DFT results

Co2Ag [I4/mmm]
functional: r²SCAN
remark: doubtful: it relaxed to a cell whose proportions differ from the given one's by over 8%
incompressibility: 143 GPa

Ba3SnO5 [P-43m], on the lattice of Ba3GeO5
functional: GGA-PBEsol
incompressibility: 97 GPa